First-principles data

rhombohedral Mg1 O2 V1 in R$\bar{3}$m / r²SCAN+U / density: 4.61 g/cm³ / energy above competing phases: -1 meV/atom
V4O2NH in Pm / DFT-r2SCAN / density: 5.65 g/cm³ / energy above competing phases: 225 meV/atom / cohesive energy: 5.29 eV/atom / states at Fermi level: 0.28 per eV per atom
Ti3N4 in P63/m / DFT-PBE / density: 3.38 g/cm³ / cohesive energy: 6.59 eV/atom
trigonal Li2 O6 Si1 Te1 in P$\bar{3}$1c / DFT-r2SCAN / density: 4.51 g/cm³ / energy above competing phases: 18 meV/atom / cohesive energy: 4.78 eV/atom
BiAuTe2 in P3m1 / r²SCAN+rVV10 / density: 8.64 g/cm³ / energy above competing phases: 102 meV/atom / cohesive energy: 2.93 eV/atom
monoclinic Cu2 Te1 in P2$_1$/c / DFT-r2SCAN / density: 7.13 g/cm³ / cohesive energy: 3.42 eV/atom / states at Fermi level: 0.101 per eV per atom; vs lab value: Cu2 Te1 (phase not stated): density = 7.27 g/cm³, cohesive energy = 3.18 eV per atom (heats of formation)
KBF4 in Pnma / DFT-r2SCAN / density: 2.10 g/cm³ / cohesive energy: 4.99 eV/atom; vs lab value: density = 2.498 g/cm³ (orthorhombic, 293 K)
trigonal Li1 Mn1 O2 Rb1 in P3m1 / DFT-r2SCAN / density: 4.23 g/cm³ / cohesive energy: 3.96 eV/atom